DFT results

Mn₃Fe₂Ni₅ (P4/mmm), +1.5% biaxial strain in (001), no Poisson relaxation by PET-OMat-S (machine-learned potential) → ΔE vs. the undeformed cell 5.608 meV atom⁻¹, mean biaxial stress (tension positive) 4.883 GPa
Si₇C (P-43m) by SevenNet-l3i5 (machine-learned potential) → K_0 106 GPa
Sb4S3Te3 (C2/m), -1.2% uniaxial strain along [001] by DFT (LDA) → ΔE vs. the undeformed cell 0.716 meV atom⁻¹, σ (uniaxial, tension positive) -0.682 GPa
SnNb₂CGe₂ (I-4m2) by PET-OMAD-S (machine-learned potential) → K_0 72 GPa